{"formula": "Cd2SbTaAs4", "sg": "Pmm2", "case": "on the lattice of Zn2SbTaAs4", "xc": "PBEsol", "remark": "doubtful", "electronic DOS in a window of about ±0.2 eV centered on the Fermi energy [states/eV per atom]": 0.268}